Calculated properties

compound & symmetry & system & method & remark & result \\
\hline
ferroelectric orthorhombic hafnia & - & W incorporated on the Hf sublattice, net spin 3 μB at charge -1 and 2 μB at charge -2 & HISS & one charge is never the lowest (negative U); this method missed its lab check & (-/2-) CTL above the VBM 6.16 eV; (-/2-) CTL below the CBM 0.81 eV \\
4H-silicon carbide & - & F-vacancy pair ($\mathrm{F_{C}}$–$\mathrm{V_{C}}$), on the quasi-cubic site of C and the quasi-cubic site of C, net spin 1 μB at charge 0 and 0 μB at charge -1 & r2SCAN & this method missed its lab check & (0/-) CTL above the VBM 1.84 eV; (0/-) CTL below the CBM 0.77 eV \\
W-for-Te substitution in a freestanding 2H-phase MoTe$_2$ monolayer & - & - & dielectric-dependent range-separated hybrid r2SCAN & such values missed their lab check & (0/-) CTL above the VBM 1.24 eV; (0/-) CTL below the CBM 0.67 eV; Fermi-level position of the 0/-1 charge-state transition, with the vacuum level as zero -4.16 eV \\
Si (silicon) & - & N-O pair ($\mathrm{N_{i}}$–$\mathrm{O_{i}}$), net spin 0 μB at charge +1 and 1 μB at charge 0 & HISS & one charge is never the lowest (negative U); this method missed its lab check & (+/0) CTL above the VBM 1.32 eV; (+/0) CTL below the CBM 0.10 eV \\
rutile germania & P4$_2$/mnm & Au incorporated on the Ge sublattice, net spin 1 μB at charge 0 and 2 μB at charge -1 & r2SCAN & this method missed its lab check & (0/-) CTL above the VBM 1.91 eV; (0/-) CTL below the CBM 0.59 eV \\
YAl3N4 & Cm & Re on Al's site, an ordered alloy, on the 2a site with 4 N neighbours at a mean 1.96 Å & HSE06 & spin-orbit coupling matters here, and is left out; less sure for a partly filled d or f shell; the host's gap may be too narrow & (4+/3+) CTL above the VBM 0.72 eV; (4+/3+) CTL below the CBM 3.01 eV; (3+/2+) CTL above the VBM 1.12 eV; (3+/2+) CTL below the CBM 2.61 eV; (0/-) CTL above the VBM 2.78 eV; (0/-) CTL below the CBM 0.95 eV \\
single interstitial Sb atom in a-La$_2$O$_3$ & - & mean over cells' lowest sites & HSE06 on r2SCAN geometries & not checked against measurements; a learned potential made the glass; this method may prefer other sites & (3+/+) CTL above the VBM 2.96 eV; (+/-) CTL above the VBM 2.99 eV \\
zinc-blende GaP & F-43m & interstitial H, net spin 1 μB at charge 0 and 0 μB at charge -1, in a metastable form at charge 0 & HISS & one charge is never the lowest (negative U); this method missed its lab check & (0/-) CTL above the VBM 0.96 eV; (0/-) CTL below the CBM 1.59 eV \\
Ca adatom on free-standing monolayer 2H-WSe$_2$ & - & - & rev-vdW-DF2 & such values missed their lab check & (2+/+) CTL above the VBM -0.12 eV; (2+/+) CTL below the CBM 1.72 eV; Fermi-level position of the +2/+1 charge-state transition, with the vacuum level as zero -5.43 eV; (+/0) CTL above the VBM 0.98 eV; (+/0) CTL below the CBM 0.62 eV; Fermi-level position of the +1/0 charge-state transition, with the vacuum level as zero -4.33 eV \\
diamond (carbon) & - & Si-H pair ($\mathrm{Si_{C}}$–$\mathrm{H_{i}}$), net spin 1 μB at charge 0 and 0 μB at charge -1, in a metastable form at charge 0 & DD-r2SCAN & the pair isn't bound at some charges & (0/-) CTL above the VBM 3.45 eV; (0/-) CTL below the CBM 2.14 eV \\
Al$_7$BN$_8$ & Cm & Mo at an interstitial site, an ordered alloy & G₀W₀@r2SCAN + r2SCAN relaxation energies & a lower state may be missing; less sure for a partly filled d or f shell; the host's gap may be too narrow; not converged with the cell's size; not checked against measurements & (+/0) CTL above the VBM 2.63 eV; (0/-) CTL above the VBM 4.49 eV \\
α-quartz silica & - & Zr-vacancy pair ($\mathrm{Zr_{Si}}$–$\mathrm{V_{Si}}$), net spin 0 μB at charge 0 and 1 μB at charge -1 & HISS & this method missed its lab check & (0/-) CTL above the VBM 3.05 eV; (0/-) CTL below the CBM 5.92 eV \\
As on Se's site in free-standing monolayer 1T-HfSe2 & - & - & r2SCAN+rVV10 + spin-orbit coupling & depends on the cell's size; one charge is never the lowest in HSE06 (negative U); such values missed their lab check & (+/0) CTL above the VBM -0.60 eV; (+/0) CTL below the CBM 1.38 eV; Fermi-level position of the +1/0 charge-state transition, with the vacuum level as zero -6.31 eV \\
GaAlSb$_2$ & P$\bar{4}$m2 & Ag incorporated on the Al sublattice, an ordered alloy & DD-RSH-CAM & spin-orbit coupling matters here, and is left out; may be too deep; less sure for a partly filled d or f shell & (-/2-) CTL above the VBM 0.57 eV; (-/2-) CTL below the CBM 0.59 eV \\
theta-aluminum oxide & C2/m & Hf-Hf pair ($\mathrm{Hf_{Al}}$–$\mathrm{Hf_{Al}}$), in its lowest form at each charge & HSE06 & the pair may not be bound; its two charges lie on unlike sites or axes; not checked against measurements & (2+/+) CTL above the VBM 4.74 eV; dε(+2/+1)/dP, referenced to the VBM 3 meV/GPa; pressure coefficient of E$_C$ − ε(+2/+1) 43 meV/GPa \\
zircon-type ZrSiO$_4$ & - & Ca incorporated on the Si sublattice & HSE06 & the carriers may be the host's own; a charge may not be stable; the host's gap may be too narrow & (4+/3+) CTL above the VBM 0.39 eV; (4+/3+) CTL below the CBM 6.07 eV \\
Mg$_3$CdTe$_4$ & P$\bar{4}$3m & Al at an interstitial site, an ordered alloy & HSE06 & a lower state may be missing; spin-orbit coupling matters here, and is left out; the host's gap may be too narrow; this method missed its lab check & (3+/+) CTL above the VBM 1.13 eV; (3+/+) CTL below the CBM 1.63 eV; (+/-) CTL above the VBM 2.49 eV; (+/-) CTL below the CBM 0.26 eV \\
InGaZnO4 & P2/m & Mg on Zn's site next to N on O's site, with its cations ordered, on the O site with 2 Ga + 2 Zn neighbours at a mean 2.03 Å, net spin 1 μB at charge +2 and 0 μB at charge +1, in a metastable form at charge +2 & HSE06 & one charge is never the lowest (negative U); the pair isn't bound at some charges & (2+/+) CTL above the VBM 1.02 eV; (2+/+) CTL below the CBM 2.00 eV \\
GaSb (gallium antimonide) & - & Li incorporated on the Ga sublattice & HSE06 & an unsure finite-size correction; spin-orbit coupling matters here, and is left out; may be too deep & (-/2-) CTL above the VBM 0.28 eV; (-/2-) CTL below the CBM 0.60 eV \\
HfZrO$_4$ (HZO) & Pc & Si-vacancy pair ($\mathrm{Si_{Hf}}$–$\mathrm{V_{O}}$), on the O site with 2 Hf + 1 Zr neighbours at a mean 2.11 Å, net spin 0 μB at charge 0 and 1 μB at charge -1, in a metastable form at charge 0 & DD-r2SCAN & - & (0/-) CTL above the VBM 4.98 eV; (0/-) CTL below the CBM 1.35 eV \\
zinc-blende boron phosphide & - & Re incorporated on the B sublattice & DD-RSH-CAM & spin-orbit coupling matters here, and is left out; less sure for a partly filled d or f shell; a charge may not be stable & (+/0) CTL above the VBM 0.04 eV; (+/0) CTL below the CBM 1.91 eV \\
hexagonal lanthana & P$\bar{3}$m1 & Ge incorporated on the La sublattice, net spin 1 μB at charge 0 and 0 μB at charge -1, in a metastable form at charge 0 & HISS & one charge is never the lowest (negative U); this method missed its lab check & (0/-) CTL above the VBM 2.97 eV; (0/-) CTL below the CBM 2.92 eV \\
single interstitial Rh atom in a-GeS$_2$ & - & mean over cells' lowest sites & r2SCAN+rVV10 on r2SCAN geometries & not checked against measurements; a learned potential made the glass; the guest binds to a flaw of the glass in some cells & (+/0) CTL above the VBM 0.64 eV; (0/-) CTL above the VBM 0.70 eV \\
β-silicon nitride & P6$_3$/m & B-Si pair ($\mathrm{B_{Si}}$–$\mathrm{Si_{N}}$), on the N site with 3 Si neighbours at a mean 1.73 Å, net spin 0 μB at charge 0 and 1 μB at charge -1 & HISS & the same atoms are lower as another defect; one charge is never the lowest (negative U); this method missed its lab check & (0/-) CTL above the VBM 4.80 eV; (0/-) CTL below the CBM 1.83 eV \\
InAl$_3$P$_4$ & P$\bar{4}$3m & Na incorporated on the Al sublattice, an ordered alloy & HSE06 & the host's gap may be too narrow & (+/0) CTL above the VBM 0.14 eV; (+/0) CTL below the CBM 2.26 eV; (0/-) CTL above the VBM 0.66 eV; (0/-) CTL below the CBM 1.74 eV; (-/2-) CTL above the VBM 1.02 eV; (-/2-) CTL below the CBM 1.38 eV \\
c-boron nitride & - & Ti incorporated on the B sublattice, net spin 0 μB at charge +1 and 1 μB at charge 0 & HSE06 & - & (+/0) CTL above the VBM 3.25 eV; (+/0) CTL below the CBM 2.54 eV \\
adatom of F on the S face of free-standing Janus 2H-WSSe monolayer & - & - & r2SCAN+rVV10 & such values missed their lab check & (+/0) CTL above the VBM 0.52 eV; (+/0) CTL below the CBM 1.33 eV; Fermi-level position of the +1/0 charge-state transition, with the vacuum level as zero -5.14 eV; (0/-) CTL above the VBM 1.14 eV; (0/-) CTL below the CBM 0.71 eV; Fermi-level position of the 0/-1 charge-state transition, with the vacuum level as zero -4.53 eV \\
Zn$_2$SnO$_4$ (zinc orthostannate) & P4$_1$22 & B incorporated on the Sn sublattice & HSE06 & a charge may not be stable; the host's gap may be too narrow; not checked against measurements & (+/0) CTL above the VBM 1.20 eV; (+/0) CTL below the CBM 2.11 eV; (0/-) CTL above the VBM 1.24 eV; (0/-) CTL below the CBM 2.07 eV \\
AlN (aluminum nitride) & - & Ag incorporated on the Al sublattice, net spin 2 μB at charge 0 and 1 μB at charge -1 & DD-r2SCAN & - & (0/-) CTL above the VBM 2.20 eV; (0/-) CTL below the CBM 4.45 eV \\
bixbyite indium(III) oxide & Ia$\bar{3}$ & N-H pair ($\mathrm{N_{O}}$–$\mathrm{H_{i}}$), net spin 1 μB at charge +3 and 0 μB at charge +2, in a metastable form at charge +3 & HISS & it has rearranged away from the named sites; one charge is never the lowest (negative U); the pair isn't bound at some charges; this method missed its lab check & (3+/2+) CTL above the VBM 1.09 eV; (3+/2+) CTL below the CBM 2.46 eV \\
Dy$_2$O$_3$ (dysprosia) & Ia$\bar{3}$ & Ru at an interstitial site & HSE06 & a lower state may be missing; less sure for a partly filled d or f shell; the host's gap may be too narrow; this method missed its lab check & (4+/3+) CTL above the VBM 0.51 eV; (4+/3+) CTL below the CBM 4.95 eV; (3+/2+) CTL above the VBM 1.39 eV; (3+/2+) CTL below the CBM 4.07 eV; (2+/+) CTL above the VBM 3.59 eV; (2+/+) CTL below the CBM 1.88 eV \\
cubic BAs & F-43m & Mn on B's site, net spin 3 μB at charge +1 and 4 μB at charge 0 & HSE06 & may be a broken-symmetry spin state & (+/0) CTL above the VBM 0.04 eV; (+/0) CTL below the CBM 1.79 eV \\